First-principles data

With LDA, we obtain for Cu2InGaO4 (space group P2/m) a bulk modulus B of 163 GPa.